Simulation summary

Within PBE+D3(BJ), CuMgO2 in #99 is found to have an average volume per atom of 10.0 A^3/atom. AgTiCo6C2 in P4/mmm was studied in MACE-MPA-0 (machine-learned potential), where its average volume per atom equals 10.7 A^3/atom. Within PET-OMat-S+D3(BJ) (machine-learned potential), Ni3CdCs4F12 in #166 (under biaxial strain of +3.6% in the (0001) plane) is found to have an E_strain of 10.93 meV/atom and a direction-averaged in-plane stress σ_ip (positive for tension) of 2.729 GPa. Within PBEsol, Pb2InLiO6 in #25 (remark: doubtful) is found to have an average DOS within approximately ±0.2 eV of the Fermi level of 0.040 states/eV per atom. Within r2SCAN, Si2GeN4 in #11 (+1.2% [100]/[010] shear strain) is found to have a harmonic average of the effective mass of holes over crystal directions of 1.121 mₑ, an E_strain of 0.451 meV/atom and a shear stress τ of 1.047 GPa. ordered Ge2.5Si0.5N4 in #6 was studied in HSE06@PBE, where its calculated minimum vertical band gap equals 3.567 eV. GaB5N3P3 in #156 (pressure: 4.5 GPa) was studied in GFN1-xTB (tight binding), where its average volume per atom equals 9.8 A^3/atom. GeBi2Sb2Se7 in P3m1 was studied in r²SCAN+rVV10, where its calculated minimum vertical band gap equals 0.313 eV. Ta2LiCsO6 in #123 was studied in r2SCAN, where its average volume per atom equals 13.1 A^3/atom. Within LDA, CoAu6Si in P4/mmm is found to have an E_f of 0.20 eV per atom. Within r2SCAN, NbSiC2 in #156 (under biaxial strain of -1% in the (0001) plane) is found to have a calculated E_gap of 0.00 eV. Within PBE, Al2RhCo in #123 is found to have an average DOS within approximately ±0.2 eV of the Fermi level of 0.330 states/eV per atom, an avg. Fermi velocity v_F of 3.783 10⁵ m/s, a DOS spin polarization near E_F of 32.22 % and a maximum local spin moment of 0.345 μB.